{"compound": "Nb substituting for Mo in an isolated 2H-MoS2 monolayer biaxially stretched by 2%", "method": "rev-vdW-DF2", "remark": "not checked against measurements", "E_f (q = 0) relative to bcc Nb and bcc Mo [eV]": -0.54}
{"compound": "intralayer interstitial Se in free-standing monolayer MoSe2 (2H phase)", "method": "rev-vdW-DF2", "remark": "the same atoms are lower as another defect; not checked against measurements", "neutral defect formation energy relative to bulk Se [eV]": 5.29, "E^f(q = 0) at the Mo-rich limit [eV]": 6.21, "E^f(q = 0) at the Se-rich limit [eV]": 5.29}
{"compound": "Sc_ad on free-standing ML h-BN", "method": "r2SCAN+rVV10", "remark": "not checked against measurements", "E_f (q = 0) vs. hcp Sc [eV]": 3.51}
{"compound": "W substituting for S in an isolated 2H-WS2 monolayer biaxially stretched by 4%", "method": "rev-vdW-DF2", "remark": "not checked against measurements", "E_f(q = 0) relative to bcc W and α-S [eV]": 6.48, "E^f(q = 0) at the W-rich limit [eV]": 5.31, "E^f(q = 0) at the S-rich limit [eV]": 8.82}
{"compound": "silver atom replacing tellurium in a free-standing 2H-MoTe2 monolayer", "method": "rev-vdW-DF2", "remark": "not checked against measurements", "formation energy when neutral (from fcc Ag and solid Te) [eV]": 2.51}
{"compound": "bismuth atom replacing tungsten in a free-standing 2H-WSe2 monolayer", "method": "rev-vdW-DF2", "remark": "a lower bound, as the guest's own compounds aren't counted; not checked against measurements", "W-rich formation energy for charge state q = 0, with bismuth supplied from solid Bi [eV]": 4.81, "Se-rich formation energy for charge state q = 0, with bismuth supplied from solid Bi [eV]": 3.33}
{"compound": "monolayer puckered GeS (free-standing) containing Ga_Ge", "method": "rev-vdW-DF2", "remark": "a lower bound, as the guest's own compounds aren't counted; not checked against measurements", "Ge-rich formation energy for charge state q = 0, with gallium supplied from solid Ga [eV]": 0.27, "S-rich formation energy for charge state q = 0, with gallium supplied from solid Ga [eV]": -0.20}
{"compound": "substitutional Sn on the S site in freestanding 1T-HfS2 monolayer", "method": "rev-vdW-DF2", "remark": "depends on the cell's size; a carrier spreads over the cell; a lower bound, as the guest's own compounds aren't counted; not checked against measurements", "E^f[D^0] at the Hf-rich limit, with α-Sn as the Sn reservoir [eV]": 1.27, "E^f[D^0] at the S-rich limit, with α-Sn as the Sn reservoir [eV]": 3.62}
{"compound": "oxygen adatom on free-standing single-layer 1T-SnSe2", "method": "DFT-HSE06", "remark": "the same atoms are lower as another defect; not checked against measurements", "formation energy for charge state q = 0, with O2 gas as the source [eV]": -0.52}
{"compound": "O on an inner site of S in free-standing monolayer TiS3", "method": "r2SCAN+rVV10", "remark": "not checked against measurements", "neutral-defect formation energy versus O2(g) and α-S [eV]": -1.57}
{"compound": "S substitutional at the O site of freestanding single-layer SnO", "method": "DFT-HSE06", "remark": "a lower bound, as the guest's own compounds aren't counted; not checked against measurements", "E^f[D^0] at the Sn-rich limit, with α-S as the S reservoir [eV]": -0.09, "E^f[D^0] at the O-rich limit, with α-S as the S reservoir [eV]": 2.27}
{"compound": "an adatom of O on free-standing monolayer 1T-PtSe2", "method": "DFT-HSE06", "remark": "a hybrid suits the metal reservoir poorly; not checked against measurements", "formation energy for charge state q = 0, with O2 gas as the source [eV]": -0.28}
{"compound": "free-standing InSe monolayer with an Cu adatom", "method": "DFT-HSE06", "remark": "the same atoms are lower as another defect; not checked against measurements", "zero-charge defect formation energy, bulk fcc copper reservoir [eV]": 1.96}
{"compound": "Ir-for-Pd substitution in suspended single-layer penta-PdSe2", "method": "r2SCAN+rVV10", "remark": "not checked against measurements", "formation energy when neutral (from fcc Ir and fcc Pd) [eV]": 1.44}
{"compound": "Cl_P substitutional impurity in free-standing 2D black phosphorus (phosphorene)", "method": "r2SCAN+rVV10", "remark": "depends on the cell's size; not checked against measurements", "formation energy when neutral (from Cl2 gas and black P) [eV]": 0.34, "formation energy when neutral (with P from the monolayer itself and the rest from the elements) [eV]": 0.44}
{"compound": "Ga on Sn's site in free-standing monolayer 1T-SnS2", "method": "DFT-HSE06", "remark": "a lower bound, as the guest's own compounds aren't counted; not checked against measurements", "Sn-rich formation energy for charge state q = 0, with gallium supplied from solid Ga [eV]": 1.11, "S-rich formation energy for charge state q = 0, with gallium supplied from solid Ga [eV]": -0.25}